Calculated properties

1. CaCd$_2$Ga$_2$N$_4$ in Cm, #8: PBEsol (remark: doubtful: the gap is so narrow that the bands may be inverted) CBM effective mass 0.10 m_e
2. Cd$_2$HgSe$_2$S in Cm, #8: PBEsol Debye temperature from elastic wave velocities 173.1 K